* intermetallic RuCoAl (#63): r2SCAN+rVV10 mean density of states in a window of roughly ±0.2 eV centred on EF 0.681 states/eV per atom, spin polarisation near the Fermi level -42.83 %, largest single-site spin moment (m_max) 1.972 μB
* intermetallic Zr2PdNi3Al2 (#156): DFT-LDA calculated electronic band gap 0.00 eV